crystal, symmetry, system, functional, remark, workfunction [eV]
GaCoMn(110) slab, "I4mm, #107", 10.4 Å thin film, DFT-PBEsol, -, 4.89
VHf₂S₄Te₂, "C2/m, #12", "ultrathin sheet, 1-layer slab", HSE06+D3(BJ), -, 6.09
TaVSi, P4/nmm, "(100) surface, 12.3 Å film", MS0, -, 4.28
Cu₅Co₂(100) slab, "Immm, #71", 3.7 Å thin film, r2SCAN+rVV10, -, 4.42
RhIrW₂(110) slab, "P4/mmm, #123", 5.8 Å thin film, r2SCAN+SOC, -, 4.68
GaInYLa(110) slab, "P4mm, #99", 7.8 Å thin film, DFT-r2SCAN, -, 3.48
Sr₄Ba₃(101) slab, "I4/mmm, #139", 4.7 Å thin film, vdW-DF3-opt1, doubtful, 2.53
Ni₂IrSb₆(112̄0) slab, "P3̄1m, #162", 13.3 Å thin film, r2SCAN+rVV10, -, 4.81
CuNiPtTa(100) slab, "I4̄m2, #119", 5.7 Å thin film, GAM, -, 4.52
In₂ZnMg₆(101̄0) slab, "P6̄2m, #189", 7.0 Å thin film, mBEEF, -, 4.07
AlNiRuMg(110) slab, "F4̄3m, #216", 16.8 Å thin film, HSE12, -, 4.38
InV₂(110) slab, "I4/mmm, #139", 4.5 Å thin film, DFT-PBEsol, -, 4.58
Ni₃Rh(101̄0) slab, "P6₃/mmc, #194", 8.8 Å thin film, DFT-PBEsol, -, 5.08
SrCaNb2O6, I-42m, "(100) surface, 5.6 Å film", DFT-PBEsol, -, 2.89
ScTiN, Pnma, "(100) surface, 5.3 Å film", DFT-r2SCAN, "doubtful: the cells may differ in a second way, such as a distortion that only some of them made, so their differences needn't come from the stated change", 3.25
Ti₂As(001) slab, "I4/mmm, #139", 7.0 Å thin film, BEEF-vdW, -, 3.38